{"compound": "V2Pd3", "space_group": "Cmcm", "system": "(001) surface, 6.5 Å film", "method": "MS-B86bl", "DOS near EF (about ±0.2 eV) [states/eV per atom]": 0.889, "spin polarization P close to the Fermi level [%]": 22.54, "largest atomic spin magnetic moment [Bohr magnetons]": 2.192}
{"compound": "SrPd2Sb2", "space_group": "P4/nmm", "system": "(100) surface, 6.9 Å film", "method": "optB88-vdW", "DOS near EF (about ±0.2 eV) [states/eV per atom]": 0.725}
{"compound": "Sr2Au3Ga6(10-10) slab", "space_group": "P-62m", "system": "13.6 Å thick film", "method": "GGA-PBEsol", "DOS near EF (about ±0.2 eV) [states/eV per atom]": 0.385}
{"compound": "TaNbWRu(110) slab", "space_group": "F-43m", "system": "4.5 Å thick film", "method": "GGA-PBEsol", "DOS near EF (about ±0.2 eV) [states/eV per atom]": 1.080}
{"compound": "CaLa2Ru", "space_group": "C2/m", "method": "HSE", "DOS near EF (about ±0.2 eV) [states/eV per atom]": 0.580}
{"compound": "CoPt2", "space_group": "I4/mmm", "method": "r²SCAN", "DOS near EF (about ±0.2 eV) [states/eV per atom]": 0.667, "average Fermi velocity [10⁵ m/s]": 5.480, "spin polarization P close to the Fermi level [%]": -48.88, "largest atomic spin magnetic moment [Bohr magnetons]": 2.243}
{"compound": "FeCoTe4", "space_group": "P2/m", "method": "r2SCAN+rVV10", "DOS near EF (about ±0.2 eV) [states/eV per atom]": 0.422, "spin polarization P close to the Fermi level [%]": -4.08, "largest atomic spin magnetic moment [Bohr magnetons]": 2.259}
{"compound": "MgMnCu2S4(100) slab", "space_group": "I-42m", "system": "10.6 Å thick film", "method": "GGA-PBEsol", "DOS near EF (about ±0.2 eV) [states/eV per atom]": 0.286, "spin polarization P close to the Fermi level [%]": 99.25, "largest atomic spin magnetic moment [Bohr magnetons]": 3.520}
{"compound": "LaIrSn3(100) slab", "space_group": "I4mm", "system": "11.9 Å thick film", "method": "rVV10", "DOS near EF (about ±0.2 eV) [states/eV per atom]": 0.409}
{"compound": "Au5Ag", "space_group": "P-62m", "method": "TM", "DOS near EF (about ±0.2 eV) [states/eV per atom]": 0.299}
{"compound": "Ti6NO2(11-20) slab", "space_group": "P-31m", "system": "7.7 Å thick film", "method": "GGA-PBEsol", "DOS near EF (about ±0.2 eV) [states/eV per atom]": 1.330}
{"compound": "Sc3Zn4Al2", "space_group": "C2/m", "system": "(001) surface, 7.3 Å film", "method": "GGA-PBEsol", "DOS near EF (about ±0.2 eV) [states/eV per atom]": 0.673}